## Si(100)-(2×1):Cl with one Cl on each dimer atom, etch step (*Si)2SiCl2 + Br(g) → (*Si)SiBrCl2 + *Si• (Br• breaking the Si-Si back bond; once the site has reacted with 1 Cl2), 1.18 nm^2 surface supercell
r2SCAN+rVV10 results
remark: not checked against measurements; includes the strain of a crowded layer; without the halogen atom's spin-orbit coupling
E_ads of the reactant prior to reaction (more negative = stronger binding): -0.29 eV

## silanol-terminated SiO₂(101) in the α-cristobalite structure, αOH = 4.9 OH/nm² (single silanols only), reaction O-SiH2(NMe2)* + O3 → O-SiH(NMe2)(OOOH)* (oxidant's insertion; following O-H* + SiH2(NMe2)2 → O-SiH2(NMe2)* + HNMe2; the grafted Si is bonded to one O of the surface), periodic surface cell, 1.63 nm²
HSE06-D3(BJ)//r2SCAN+rVV10 results
remark: not checked against measurements
adsorption energy before reaction, E(adsorbed) − E(separated): -0.17 eV
reaction energy with the separated reactants as the zero of energy, to the product: -3.73 eV